Task: estimate the r2SCAN result for Pd4CuIn (C2/m).
Answer: occupation n_4d per Pd atom 9.4, mean energy of the filled palladium 4d states measured from the Fermi level -2.59 eV, occupation n_3d per Cu atom 9.8, mean energy of the filled copper 3d states measured from the Fermi level -2.29 eV, occupation n_5s per In atom 1.1 and mean energy of the filled indium 5s states measured from the Fermi level -6.52 eV

Q: What does r2SCAN give for La5Ir3Ga2 (I213)?
A: The occupation n_4s per Ga atom is 1.2, the mean energy of the filled gallium 4s states measured from the Fermi level is -6.53 eV, the occupation n_4p per Ga atom is 2.1 and the mean energy of the filled gallium 4p states measured from the Fermi level is -2.41 eV.

Q: What does r2SCAN give for CsRh5S8 (No. 12)?
A: The occupation n_5p per Cs atom is 6.0, the normalized first moment of the occupied Cs 5p projected density of states about the VBM is -8.82 eV, the occupation n_4d per Rh atom is 7.8, the normalized first moment of the occupied Rh 4d projected density of states about the VBM is -2.76 eV, the occupation n_3p per S atom is 4.4 and the normalized first moment of the occupied S 3p projected density of states about the VBM is -3.79 eV.

Task: estimate the r2SCAN result for Sc4Pd2CuIn (No. 166).
Answer: occupation n_3d per Sc atom 1.8, mean energy of the filled scandium 3d states measured from the Fermi level -2.08 eV, occupation n_4d per Pd atom 9.3, mean energy of the filled palladium 4d states measured from the Fermi level -3.57 eV, occupation n_3d per Cu atom 9.7 and mean energy of the filled copper 3d states measured from the Fermi level -3.41 eV

Task: estimate the r2SCAN+rVV10 result for LuBr3 (No. 12).
Answer: occupation n_5d per Lu atom 1.8, occupation n_4f per Lu atom 14, normalized first moment of the occupied Lu 4f projected density of states about the VBM -3.40 eV, occupation n_4p per Br atom 5.3 and normalized first moment of the occupied Br 4p projected density of states about the VBM -1.42 eV

Task: estimate the r2SCAN result for La3Ni7Au2 (No. 166).
Answer: occupation n_5d per Au atom 9.5 and mean energy of the filled gold 5d states measured from the Fermi level -5.35 eV

Q: What does r2SCAN give for Sr4CuAg3 (No. 25)?
A: The occupation n_3d per Cu atom is 9.9, the mean energy of the filled copper 3d states measured from the Fermi level is -2.70 eV, the occupation n_4d per Ag atom is 9.9 and the mean energy of the filled silver 4d states measured from the Fermi level is -5.09 eV.

Task: estimate the r2SCAN result for Sc3Ir4Ga (No. 166).
Answer: occupation n_3d per Sc atom 1.9, mean energy of the filled scandium 3d states measured from the Fermi level -3.08 eV, occupation n_5d per Ir atom 8.1, mean energy of the filled iridium 5d states measured from the Fermi level -3.12 eV, occupation n_4s per Ga atom 1.2 and mean energy of the filled gallium 4s states measured from the Fermi level -7.63 eV

Task: estimate the r2SCAN result for Hf2TaRu5B2 (P4/mbm).
Answer: occupation n_2p per B atom 2.4 and mean energy of the filled boron 2p states measured from the Fermi level -4.07 eV

Task: estimate the r2SCAN+rVV10 result for Cd3MnS4 (No. 215).
Answer: occupation n_4d per Cd atom 10, normalized first moment of the occupied Cd 4d projected density of states about the VBM -7.93 eV, occupation n_3d per Mn atom 5.3, normalized first moment of the occupied Mn 3d projected density of states about the VBM -2.30 eV, occupation n_3p per S atom 5.2 and normalized first moment of the occupied S 3p projected density of states about the VBM -2.52 eV

Q: What does r2SCAN give for YZn2Sn2 (No. 63)?
A: The occupation n_4d per Y atom is 2.5, the mean energy of the filled yttrium 4d states measured from the Fermi level is -2.45 eV, the occupation n_3d per Zn atom is 10, the mean energy of the filled zinc 3d states measured from the Fermi level is -7.95 eV, the occupation n_5s per Sn atom is 1.5 and the mean energy of the filled tin 5s states measured from the Fermi level is -7.45 eV.

Task: estimate the r2SCAN+rVV10 result for C14H10FNO2 (P21).
Answer: occupation n_2p per N atom 2.9, normalized first moment of the occupied N 2p projected density of states about the VBM -6.17 eV, occupation n_2p per F atom 5.3 and normalized first moment of the occupied F 2p projected density of states about the VBM -6.55 eV